First-principles data

With detailed balance with unit sticking on rev-vdW-DF2, we obtain for SiI3CH3 on Si-terminated tetragonal MoSi2(112) (remark: this method missed its lab check on binding energies) a log10 of the thermal desorption rate constant k_des in s⁻¹ at 200 °C of 9.7, a log10 of the thermal desorption rate constant k_des in s⁻¹ at 300 °C of 10.9 and a log10 of the thermal desorption rate constant k_des in s⁻¹ at 400 °C of 11.8. Calculations on CF3CHO on the (111) surface of rhodium with detailed balance with unit sticking on optB88-vdW//rev-vdW-DF2 (remark: the same calculation in rev-vdW-DF2 missed its lab check on binding energies) yield a log10 of the thermal desorption rate constant k_des in s⁻¹ at 200 °C of 5.1, a log10 of the thermal desorption rate constant k_des in s⁻¹ at 300 °C of 7.4 and a log10 of the thermal desorption rate constant k_des in s⁻¹ at 400 °C of 8.9. Calculations on adsorbed Ni(PF3)4 on the Ni-terminated (100) surface of δ-Ni2Si (axis convention b < a < c) with detailed balance with unit sticking on r2SCAN+rVV10//rev-vdW-DF2 (remark: the same calculation in rev-vdW-DF2 missed its lab check on binding energies; some starts fell apart, so it may be short-lived) yield a log10 of the thermal desorption rate constant k_des in s⁻¹ at 200 °C of 9.6, a log10 of the thermal desorption rate constant k_des in s⁻¹ at 300 °C of 11.0 and a log10 of the thermal desorption rate constant k_des in s⁻¹ at 400 °C of 11.9. Calculations on CH3Cl adsorbed on the Si-terminated TaSi2(10-12) surface with detailed balance with unit sticking on r2SCAN+rVV10//rev-vdW-DF2 (remark: the same calculation in rev-vdW-DF2 missed its lab check on binding energies) yield a log10 of the thermal desorption rate constant k_des in s⁻¹ at 200 °C of 11.7, a log10 of the thermal desorption rate constant k_des in s⁻¹ at 300 °C of 12.3 and a log10 of the thermal desorption rate constant k_des in s⁻¹ at 400 °C of 12.7. Calculations on SiF3N(CH3)2 adsorbed on the Si-terminated CoSi2(111) surface with detailed balance with unit sticking on r2SCAN+rVV10//rev-vdW-DF2 (remark: the same calculation in rev-vdW-DF2 missed its lab check on binding energies) yield a log10 of the thermal desorption rate constant k_des in s⁻¹ at 200 °C of 11.4, a log10 of the thermal desorption rate constant k_des in s⁻¹ at 300 °C of 12.4 and a log10 of the thermal desorption rate constant k_des in s⁻¹ at 400 °C of 13.0. With detailed balance with unit sticking on rev-vdW-DF2, we obtain for CpH adsorbed on Si/Ti-terminated Ti5Si3(0001) (remark: this method missed its lab check on binding energies; the program warned about an electronic state) a log10 of the thermal desorption rate constant k_des in s⁻¹ at 200 °C of -5.9, a log10 of the thermal desorption rate constant k_des in s⁻¹ at 300 °C of -1.8 and a log10 of the thermal desorption rate constant k_des in s⁻¹ at 400 °C of 1.1. With detailed balance with unit sticking on r2SCAN+rVV10//rev-vdW-DF2, we obtain for CH3CHO on the (10-15) surface of ruthenium (remark: the same calculation in rev-vdW-DF2 missed its lab check on binding energies) a log10 of the thermal desorption rate constant k_des in s⁻¹ at 200 °C of -4.0, a log10 of the thermal desorption rate constant k_des in s⁻¹ at 300 °C of -0.2 and a log10 of the thermal desorption rate constant k_des in s⁻¹ at 400 °C of 2.4. With detailed balance with unit sticking on RPBE//rev-vdW-DF2, we obtain for AlH3(N(CH3)3) on RhAl(110) terminated by both Al and Rh (remark: the same calculation in rev-vdW-DF2 missed its lab check on binding energies) a log10 of the thermal desorption rate constant k_des in s⁻¹ at 200 °C of -6.0, a log10 of the thermal desorption rate constant k_des in s⁻¹ at 300 °C of -2.0 and a log10 of the thermal desorption rate constant k_des in s⁻¹ at 400 °C of 0.8. With detailed balance with unit sticking on optB88-vdW//rev-vdW-DF2, we obtain for (CH3)3CNH2 adsorbed on the Si-terminated Mo3Si(110) surface (remark: the same calculation in rev-vdW-DF2 missed its lab check on binding energies) a log10 of the thermal desorption rate constant k_des in s⁻¹ at 200 °C of 4.7, a log10 of the thermal desorption rate constant k_des in s⁻¹ at 300 °C of 6.9 and a log10 of the thermal desorption rate constant k_des in s⁻¹ at 400 °C of 8.4. With detailed balance with unit sticking on rev-vdW-DF2, we obtain for MoOBr2 on the (110) surface of molybdenum (remark: this method missed its lab check on binding energies; some starts fell apart, so it may be short-lived) a log10 of the thermal desorption rate constant k_des in s⁻¹ at 200 °C of -36.8, a log10 of the thermal desorption rate constant k_des in s⁻¹ at 300 °C of -27.2 and a log10 of the thermal desorption rate constant k_des in s⁻¹ at 400 °C of -20.5. Calculations on H2(ads) on CoSi(100) with Co/Si termination with detailed balance with unit sticking on RPBE//rev-vdW-DF2 (remark: the same calculation in rev-vdW-DF2 missed its lab check on binding energies) yield a log10 of the thermal desorption rate constant k_des in s⁻¹ at 200 °C of 10.8, a log10 of the thermal desorption rate constant k_des in s⁻¹ at 300 °C of 11.5 and a log10 of the thermal desorption rate constant k_des in s⁻¹ at 400 °C of 11.9. Calculations on SiI3CH3 on Si-terminated tetragonal WSi2(112) with detailed balance with unit sticking on optB88-vdW//rev-vdW-DF2 (remark: the same calculation in rev-vdW-DF2 missed its lab check on binding energies) yield a log10 of the thermal desorption rate constant k_des in s⁻¹ at 200 °C of 8.5, a log10 of the thermal desorption rate constant k_des in s⁻¹ at 300 °C of 10.0 and a log10 of the thermal desorption rate constant k_des in s⁻¹ at 400 °C of 11.0.